DFT results

Calculations on the Mg_Ga-Cd_Ga associate in wurtzite gallium nitride (charge -1, spin 1/2, about Cs symmetry, nucleus: Ga with 4 N at 1.92 to 1.97 Å, 4.43 Å from the atom with the most spin, mean of 2 alike) with HSE06 (remark: the isotropic part lacks core polarization) yield an isotropic hyperfine parameter a(⁶⁹Ga) of -8.89 MHz and a ⁶⁹Ga anisotropic hyperfine parameter b (A∥ = a + 2b) of 0.96 MHz.
Calculations on Li on Ga's site next to N on O's site in β-Ga2O3 in C2/m (charge +2, spin 1/2, on the Ga site with 4 O at a mean 1.84 Å and the O site with 3 Ga at a mean 1.87 Å, about C1 symmetry, nucleus: Ga with 4 O at 1.83 to 1.88 Å, 5.49 Å from the atom with the most spin) with r2SCAN on HSE06 geometries (remark: the isotropic part lacks core polarization; in a test radical the isotropic part was over 25% off the all-electron value) yield an isotropic hyperfine parameter a(⁶⁹Ga) of 8.51 MHz and a ⁶⁹Ga anisotropic hyperfine parameter b (A∥ = a + 2b) of 0.58 MHz.